Computed values

Task: estimate the PBEsol, at 300 K with vibrations result for cubic CaCeHg$_{2}$ (space group Fm-3m).
Answer: vibrationally corrected PBEsol equilibrium volume at 300 K 26.45 Å³/atom

Q: What does PBEsol, at 300 K with vibrations give for cubic AlAu$_{2}$Sc (space group Fm-3m)?
A: The vibrationally corrected PBEsol equilibrium volume at 300 K is 17.50 Å³/atom.